Q: What does r2SCAN give for W3Cr4 (I4/mmm)?
A: The Cr–Cr nearest-neighbor distance is 2.61 Å and the minimum tungsten–chromium bond distance d_min is 2.61 Å.

Task: estimate the r²SCAN+U+rVV10 shifted to the HSE06 gap result for Cs2BaMnBr6 (Fm-3m).
Answer: long-wavelength limit of the optical refractive index n_∞ 1.76, electronic dielectric constant 3.09, index of refraction at 589 nm 1.79, Abbe number V_d 32, lowest photon energy with direct absorption coefficient α_dir ≥ 1 μm⁻¹ 5.08 eV and calculated blueshift of the absorption onset from the bandgap 0.05 eV

Task: estimate the r2SCAN result for LaNiAgGa2 (P4/nmm).
Answer: G 30.4 GPa, Young's modulus (Y) 82.2 GPa, lateral contraction ratio ν 0.35, crystallographic density D_x 7.73 g/cm³, bulk modulus −V(∂P/∂V) 93.6 GPa and Ranganathan–Ostoja-Starzewski anisotropy index 0.93

Q: What does r²SCAN+rVV10 give for Fr2PtS2 (Immm)?
A: The minimum platinum–sulfur bond distance d_min is 2.39 Å and the minimum francium–sulfur bond distance d_min is 3.56 Å.